First-principles data

rutile GeO2, substitutional technetium impurity at the germanium site, charge +1, spin 1, about C2h symmetry, nucleus: Tc with 6 O at 1.91 to 1.94 Å, part of the defect and with the most spin by r2SCAN on HSE06 geometries (remark: transition-metal guests' couplings missed their lab check; the ground state is unsure; the orbital term is left out, and may be large) -> ⁹⁹Tc Fermi contact coupling -288 MHz, technetium-99 anisotropic hyperfine coupling b (A∥ = a + 2b) 52.8 MHz